Simulation summary

When KNa$_{2}$Au$_{3}$Sb$_{2}$ (No. 160) is calculated with PBE (remark: doubtful: the cell and its end members may not have kept one structure), the alloy formation enthalpy from the R-3m parent compounds K$_{3}$Au$_{3}$Sb$_{2}$ and Na$_{3}$Au$_{3}$Sb$_{2}$ is 32.67 meV atom⁻¹.
We ran r²SCAN+D4 on K$_{2}$NaAu$_{3}$Sb$_{2}$ (No. 166) (remark: doubtful: it includes the strain energy of another functional's geometry) and found that its alloy formation enthalpy from the R-3m parent compounds K$_{3}$Au$_{3}$Sb$_{2}$ and Na$_{3}$Au$_{3}$Sb$_{2}$ is 50.66 meV atom⁻¹.